Simulation summary

(001)-oriented SrMoO3/P4mm-PbTiO3/SrMoO3 heterostructure with MoO2-terminated electrodes under short-circuit boundary conditions, 17 cation planes thick, ending in PbO, cubic perovskite SrMoO3 strained to fit the film, abrupt single-domain model
functional: PBEsol with a finer k-mesh on r2SCAN+rVV10 geometries
remark: the same calculation in HSE06 missed its lab check; sensitive to the k-mesh; carriers spilled into the film in r2SCAN+rVV10, so barriers and fields reflect a pinned band edge, not the interface
electron barrier (interface that the polarization points away from): 0.38 eV
electron barrier (interface that the polarization points toward): -0.68 eV
hole barrier (interface that the polarization points away from): 1.26 eV
hole barrier (interface that the polarization points toward): 2.33 eV

a shorted capacitor of tetragonal (P4mm) BaTiO3 (001) between Al(001) electrodes, 17 cation planes thick, ending in TiO2, fcc Al strained to fit the film, abrupt single-domain model
functional: LDA on r2SCAN+rVV10 geometries
remark: the same calculation in HSE06 missed its lab check; carriers spilled into the film in r2SCAN+rVV10, so barriers and fields reflect a pinned band edge, not the interface
electron barrier (interface that the polarization points away from): -0.25 eV
electron barrier (interface that the polarization points toward): -0.23 eV
hole barrier (interface that the polarization points away from): 2.01 eV
hole barrier (interface that the polarization points toward): 2.00 eV